First-principles data

Q: What does r2SCAN shifted to the HSE06 gap give for Ba5Ru2O9Br2 [P63/mmc]?
A: The photon energy hν at the 1 per micron onset of direct absorption is 2.90 eV, the theoretical optical absorption onset relative to Eg is 0.07 eV, the photon energy hν at the 10 per micron onset of direct absorption is 3.07 eV, the optical absorption coefficient for vertical transitions at a wavelength of 589 nm is 0.00 per μm and the limiting efficiency of a 0.5-micrometre-thick solar cell based on the direct absorption spectrum is 4.7 %.

Task: estimate the r2SCAN shifted to the HSE06 gap result for potassium cadmium palladium fluoride (K3Cd2PdF9) [P-3m1].
Answer: photon energy hν at the 1 per micron onset of direct absorption 3.84 eV, theoretical optical absorption onset relative to Eg 0.17 eV, photon energy hν at the 10 per micron onset of direct absorption 4.10 eV, optical absorption coefficient for vertical transitions at a wavelength of 589 nm 0.00 per μm and limiting efficiency of a 0.5-micrometre-thick solar cell based on the direct absorption spectrum 0.2 %

Q: What does r2SCAN shifted to the HSE06 gap give for lithium thallium zirconium fluoride (LiTlZrF6) [P-31c]?
A: The photon energy hν at the 1 per micron onset of direct absorption is 6.85 eV, the theoretical optical absorption onset relative to Eg is 0.15 eV, the photon energy hν at the 10 per micron onset of direct absorption is 6.87 eV, the optical absorption coefficient for vertical transitions at a wavelength of 589 nm is 0.00 per μm and the limiting efficiency of a 0.5-micrometre-thick solar cell based on the direct absorption spectrum is 0.0 %.

Q: What does r2SCAN+rVV10 shifted to the HSE06 gap give for magnesium mercury chloride (MgHg3Cl8) [R-3m]?
A: The photon energy hν at the 1 per micron onset of direct absorption is 3.99 eV, the theoretical optical absorption onset relative to Eg is 0.59 eV, the photon energy hν at the 10 per micron onset of direct absorption is 4.54 eV, the optical absorption coefficient for vertical transitions at a wavelength of 589 nm is 0.00 per μm and the limiting efficiency of a 0.5-micrometre-thick solar cell based on the direct absorption spectrum is 0.2 %.

Q: What does r2SCAN shifted to the HSE06 gap+SOC give for PbCs2Br2F2 [I4/mmm]?
A: The photon energy hν at the 1 per micron onset of direct absorption is 3.34 eV, the theoretical optical absorption onset relative to Eg is 0.00 eV, the photon energy hν at the 10 per micron onset of direct absorption is 4.36 eV, the optical absorption coefficient for vertical transitions at a wavelength of 589 nm is 0.00 per μm and the limiting efficiency of a 0.5-micrometre-thick solar cell based on the direct absorption spectrum is 2.0 %.

Task: estimate the r2SCAN+rVV10 shifted to the HSE06 gap result for C4H8ClNO2S [P21/c].
Answer: photon energy hν at the 1 per micron onset of direct absorption 4.57 eV, theoretical optical absorption onset relative to Eg 0.01 eV, photon energy hν at the 10 per micron onset of direct absorption 4.64 eV, optical absorption coefficient for vertical transitions at a wavelength of 589 nm 0.00 per μm and limiting efficiency of a 0.5-micrometre-thick solar cell based on the direct absorption spectrum 0.0 %

Task: estimate the r2SCAN+rVV10 shifted to the HSE06 gap result for C2H5NS [P21/c].
Answer: photon energy hν at the 1 per micron onset of direct absorption 3.93 eV, theoretical optical absorption onset relative to Eg 0.15 eV, photon energy hν at the 10 per micron onset of direct absorption 4.47 eV, optical absorption coefficient for vertical transitions at a wavelength of 589 nm 0.00 per μm and limiting efficiency of a 0.5-micrometre-thick solar cell based on the direct absorption spectrum 0.1 %

Task: estimate the r2SCAN shifted to the HSE06 gap result for Na4BrO12Cl3 [R3].
Answer: photon energy hν at the 1 per micron onset of direct absorption 6.80 eV, theoretical optical absorption onset relative to Eg 0.00 eV, photon energy hν at the 10 per micron onset of direct absorption 6.80 eV, optical absorption coefficient for vertical transitions at a wavelength of 589 nm 0.00 per μm and limiting efficiency of a 0.5-micrometre-thick solar cell based on the direct absorption spectrum 0.0 %

Task: estimate the r2SCAN shifted to the HSE06 gap result for Hf2Sm2O5S2 [I4/mmm] (remark: 4f levels left out).
Answer: photon energy hν at the 1 per micron onset of direct absorption 3.77 eV, theoretical optical absorption onset relative to Eg 0.37 eV, photon energy hν at the 10 per micron onset of direct absorption 4.95 eV, optical absorption coefficient for vertical transitions at a wavelength of 589 nm 0.00 per μm and limiting efficiency of a 0.5-micrometre-thick solar cell based on the direct absorption spectrum 0.3 %

Q: What does r2SCAN+U shifted to the HSE06 gap give for alpha-FeO2H?
A: The photon energy hν at the 1 per micron onset of direct absorption is 3.76 eV, the theoretical optical absorption onset relative to Eg is 0.44 eV, the photon energy hν at the 10 per micron onset of direct absorption is 3.92 eV, the optical absorption coefficient for vertical transitions at a wavelength of 589 nm is 0.00 per μm and the limiting efficiency of a 0.5-micrometre-thick solar cell based on the direct absorption spectrum is 0.6 %.

Q: What does r2SCAN+rVV10 shifted to the HSE06 gap give for lithium thallium strontium bromide (LiTlSrBr4) [P21/m]?
A: The photon energy hν at the 1 per micron onset of direct absorption is 5.20 eV, the theoretical optical absorption onset relative to Eg is 0.29 eV, the photon energy hν at the 10 per micron onset of direct absorption is 5.31 eV, the optical absorption coefficient for vertical transitions at a wavelength of 589 nm is 0.00 per μm and the limiting efficiency of a 0.5-micrometre-thick solar cell based on the direct absorption spectrum is 0.0 %.

Task: estimate the r2SCAN+U+rVV10 shifted to the HSE06 gap result for potassium sodium cobalt chloride (K3NaCo2Cl8) [P-3m1].
Answer: photon energy hν at the 1 per micron onset of direct absorption 4.61 eV, theoretical optical absorption onset relative to Eg 0.06 eV, photon energy hν at the 10 per micron onset of direct absorption 4.97 eV, optical absorption coefficient for vertical transitions at a wavelength of 589 nm 0.00 per μm and limiting efficiency of a 0.5-micrometre-thick solar cell based on the direct absorption spectrum 0.0 %

Q: What does r2SCAN shifted to the HSE06 gap+SOC give for CsNa2TlI4 [P2/m]?
A: The photon energy hν at the 1 per micron onset of direct absorption is 3.62 eV, the theoretical optical absorption onset relative to Eg is 0.20 eV, the photon energy hν at the 10 per micron onset of direct absorption is 3.78 eV, the optical absorption coefficient for vertical transitions at a wavelength of 589 nm is 0.00 per μm and the limiting efficiency of a 0.5-micrometre-thick solar cell based on the direct absorption spectrum is 0.8 %.

Q: What does r2SCAN+rVV10 shifted to the HSE06 gap give for NH4N2SO2F5 [P21/m]?
A: The photon energy hν at the 1 per micron onset of direct absorption is 5.68 eV, the theoretical optical absorption onset relative to Eg is 0.08 eV, the photon energy hν at the 10 per micron onset of direct absorption is 5.95 eV, the optical absorption coefficient for vertical transitions at a wavelength of 589 nm is 0.00 per μm and the limiting efficiency of a 0.5-micrometre-thick solar cell based on the direct absorption spectrum is 0.0 %.

Q: What does r2SCAN+rVV10 shifted to the HSE06 gap give for PaTl2I2Br4 [C2/m]?
A: The photon energy hν at the 1 per micron onset of direct absorption is 4.12 eV, the theoretical optical absorption onset relative to Eg is 1.04 eV, the photon energy hν at the 10 per micron onset of direct absorption is 5.54 eV, the optical absorption coefficient for vertical transitions at a wavelength of 589 nm is 0.00 per μm and the limiting efficiency of a 0.5-micrometre-thick solar cell based on the direct absorption spectrum is 0.4 %.

Q: What does r2SCAN+rVV10 shifted to the HSE06 gap give for PbGeS3 [P21/c]?
A: The photon energy hν at the 1 per micron onset of direct absorption is 3.00 eV, the theoretical optical absorption onset relative to Eg is 0.30 eV, the photon energy hν at the 10 per micron onset of direct absorption is 3.48 eV, the optical absorption coefficient for vertical transitions at a wavelength of 589 nm is 0.00 per μm and the limiting efficiency of a 0.5-micrometre-thick solar cell based on the direct absorption spectrum is 4.5 %.